Computed values

HSE06 predicts that the (111) surface plane of TaFeBa4O8 in Cmmm (O-terminated, with 2 Ba beneath, from the bulk band edges) has an electron affinity of 1.1 eV. r2SCAN+rVV10 predicts that the (111) surface of C10H12Br4N2Pb in C2/m (ending in Br over Br and 2 H, from the bulk band edges) has an electron affinity of 5.2 eV. r2SCAN+rVV10 gives the (110) surface plane of InNaK2Sb2 in Cmce (K-terminated, with Sb and In beneath, from the bulk band edges) an electron affinity of 2.7 eV. r²SCAN predicts that the (11-1) surface of MgTeO4 in P2/c (ending in O over O and O, from the bulk band edges) has an electron affinity of 5.5 eV. r2SCAN+rVV10 predicts that the (100) surface plane of Mg(NH3)(H5BN)2 (magnesium amidoborane monoammoniate) in P21/c (terminated by a half layer of H, with N beneath, from the bulk band edges) has an electron affinity of -0.2 eV. HSE06 gives the (10-1) surface plane of Sr5BaO6 in C2/m (Sr5BaO6-terminated, with Sr5BaO6 beneath, from the bulk band edges) an electron affinity of 0.0 eV. HSE06 predicts that the (110) surface of MnGeO4 in Cmmm (ending in O over Mn, from the bulk band edges) has an electron affinity of 6.7 eV. r²SCAN gives the (103) surface plane of Mn2Ba2OSe2F2 in I4/mmm (terminated by a half layer of MnO, with Se beneath, from the bulk band edges) an electron affinity of 2.3 eV.